Calculated properties

[LAK + defect scattering theory] Cu (Fm-3m, cubic), fluorine interstitial defect (Fᵢ) (remark: another form has nearly the same energy): residual resistivity per atomic percent in the dilute limit = 4.34 μΩ cm per at.%
[RPBE + defect scattering theory] PtAl (P2₁3, cubic), oxygen displaced off-center from the platinum lattice site (remark: not checked against measurements; only the initial slope, as a whole at.% may add far less): residual resistivity per atomic percent in the dilute limit = 131 μΩ cm per at.%
[r²SCAN + defect scattering theory] Al₂Ca (Fd-3m, cubic), oxygen interstitial defect (Oᵢ) (remark: not checked against measurements): residual resistivity per atomic percent in the dilute limit = 12.0 μΩ cm per at.%
[r²SCAN + defect scattering theory] PtSi (Pnma, orthorhombic), phosphorus on the platinum site (P_Pt) (remark: not checked against measurements; the crystal distorts easily, so it may depend on the cell): average residual resistivity per at.% over crystal directions, dilute limit = 42.8 μΩ cm per at.%
[r²SCAN + defect scattering theory] RhAl (Pm-3m), Ru on Al's site (remark: not checked against measurements; it's magnetic in only some functionals): residual resistivity per atomic percent in the dilute limit = 20.6 μΩ cm per at.%
[r²SCAN + defect scattering theory] NiSi (Pnma, orthorhombic), fluorine on the silicon site (F_Si) (remark: not checked against measurements): average residual resistivity per at.% over crystal directions, dilute limit = 28.4 μΩ cm per at.%, a-axis residual resistivity per atomic percent in the dilute limit = 26.4 μΩ cm per at.%, specific residual resistivity along the b axis (dilute limit) = 26.5 μΩ cm per at.%, c-axis residual resistivity per atomic percent in the dilute limit = 32.3 μΩ cm per at.%
[RPBE + defect scattering theory] CuAl2 (I4/mcm), P on Cu's site (remark: not checked against measurements): average residual resistivity per at.% over crystal directions, dilute limit = 5.03 μΩ cm per at.%
[PBEsol + defect scattering theory] NiAl (Pm-3m), Mo on Al's site (remark: not checked against measurements): residual resistivity per atomic percent in the dilute limit = 17.7 μΩ cm per at.%
[RPBE + defect scattering theory] Al3Zr (I4/mmm), Ti on Al's site, the 4c Al site, D023 structure (remark: not checked against measurements; it's magnetic in only some functionals): average residual resistivity per at.% over crystal directions, dilute limit = 47.3 μΩ cm per at.%
[PBEsol + defect scattering theory] Ru (P6₃/mmc, hexagonal), substitutional nickel (Ni_Ru): average residual resistivity per at.% over crystal directions, dilute limit = 2.83 μΩ cm per at.%
[RPBE + defect scattering theory] Mo₃Al (Pm-3n, cubic), nickel on the aluminum site (Ni_Al) (remark: not checked against measurements): residual resistivity per atomic percent in the dilute limit = 14.5 μΩ cm per at.%
[PBEsol + defect scattering theory] Ta (Im-3m), Hf on Ta's site: residual resistivity per atomic percent in the dilute limit = 0.775 μΩ cm per at.%